DFT results

With r²SCAN on HSE06 geometries, we obtain for Y at the Hf position paired with Mg at the Hf position in monoclinic HfO$_{2}$ (charge 0, spin 1/2, about C1 symmetry, nucleus: O with 1 O at 1.32 Å, 1 Hf at 2.29 Å and 1 Mg at 2.30 Å, with the most spin) (remark: the sign means little, as η is near 1) a quadrupolar coupling constant χ of oxygen-17 of 14.4 MHz.

Calculations on an O vacancy defect paired with Sr at the Hf position in ordered Hf$_{0.5}$Zr$_{0.5}$O$_{2}$ in Pc, no. 7 (polar orthorhombic phase, Hf and Zr in alternate (001) planes, charge -1, spin 1/2, on the O site with 2 Hf and 1 Zr at a mean 2.11 Å, about C1 symmetry, nucleus: O with 2 Hf at 2.12 to 2.24 Å and 2 Zr at 2.15 to 2.21 Å, 2.21 Å from the atom with the most spin) with r²SCAN on HSE06 geometries yield a quadrupolar coupling constant χ of oxygen-17 of -1.24 MHz and a local spin population from Voronoi analysis of 0.012 electrons.

With r²SCAN on HSE06 geometries, we obtain for Ta at the Zr position paired with Cl at the O position in monoclinic ZrO$_{2}$ in P2$_{1}$/c, no. 14 (charge -1, spin 1/2, on the O site with 3 Zr at a mean 2.09 Å, about C1 symmetry, nucleus: O with 3 Zr at 2.12 to 2.18 Å and 1 Ta at 2.19 Å, 2.19 Å from the atom with the most spin) (remark: this charge is never the stable one) a quadrupolar coupling constant χ of oxygen-17 of -0.81 MHz and a local spin population from Voronoi analysis of 0.054 electrons.

With r²SCAN on HSE06 geometries, we obtain for Hf at the Al position paired with Ca at the Al position in corundum (Al$_{2}$O$_{3}$) (charge +2, spin 1, about C1 symmetry, nucleus: O with 3 Al at 1.86 to 1.93 Å and 1 Ca at 2.14 Å, 2.14 Å from the atom with the most spin) a quadrupolar coupling constant χ of oxygen-17 of -5.45 MHz and a local spin population from Voronoi analysis of 0.377 electrons.